First-principles data

Q: What does a learned potential, on slabs that it relaxed and DFT didn't give for Ca₃LaGe₄ (Pmm2)?
A: The weighted surface energy ⟨γ⟩ from the Wulff construction (slabs optimised with an ML potential, not with DFT) is 0.77 J m-2, the relative area of the predominant {hkl} family on the equilibrium crystal shape (ECS), from MLIP-optimized slabs without DFT reoptimization is 55 %, the flatness of the Wulff construction from slabs optimized with a machine-learned interatomic potential and not with DFT is 1.14, the equilibrium crystal shape (ECS) elongation from MLFF-relaxed slabs without DFT relaxation is 1.21 and the equilibrium morphology sphericity (slabs optimised by ML potential, not by DFT) is 0.87.